- PdCoNi5AgIn4 [Pmm2]: SevenNet-0 (machine-learned potential) (remark: doubtful: the cell and its end members may not have kept one structure) ΔE_mix vs. Pmm2 PdNi6AgIn4 and Pmm2 PdCo6AgIn4 12.35 meV/atom